DFT results

- amorphous In-Ga-Zn oxide (In:Ga:Zn = 5:1:3), In atom (bonded to 6 O at 2.07 to 2.64 Å), defect-free, quenched sample 6: HSE06 on r2SCAN geometries (remark: such values missed their lab check, which had only other elements; a learned potential made the glass) ¹¹⁵In NMR quadrupolar coupling parameter C_Q 245 MHz
- gaseous La(NEtMe)2(OH)⁺, doublet, cation of: bis(ethylmethylamido)(hydroxo)lanthanum: ωB97X-D3(BJ) q$_{Hirshfeld}$(La) 0.94 e, least positive Hirshfeld charge on one ethylmethylamido ligand -0.06 e, most positive Hirshfeld charge on one ethylmethylamido ligand 0.40 e, Hirshfeld (stockholder) charge of coordinated OH -0.29 e, Hirshfeld spin on La 0.03, lowest Hirshfeld spin population on one ethylmethylamido ligand 0.00
- InN(000$\bar{1}$) surface with hydrogen adatoms, reaction GaCl(g) + H* → GaHCl* (insertion in a surface bond) at a surface N atom, fractional H surface coverage 0.75, slab supercell with 1.30 nm² surface area per side: rev-vdW-DF2//r2SCAN+rVV10 (remark: not checked against measurements) activation barrier relative to the adsorbed state 1.87 eV, relative energy of the transition state (zero = separated reactants) 0.40 eV, reverse activation energy 0.87 eV
- non-crystalline In–Ga–Zn oxide with [In]:[Ga]:[Zn] = 1:3:2, O atom (neighbours Ga at 1.82 Å (which has 4 O), Ga at 1.83 Å (4 O), Zn at 1.97 Å (4 O)), melt-quench model no. 5, without defects, 1 eV smearing, energy calibration from the experimental ZnO peak position: LAK with a full core hole on r2SCAN geometries (remark: not checked against measurements; a learned potential made the glass) O K-edge absorption intensity at the top of peak 1 of 2 (as a cross section) 1.31 Mb, O K-edge XANES peak height (absolute cross section, 2nd of 2 peaks) 0.45 Mb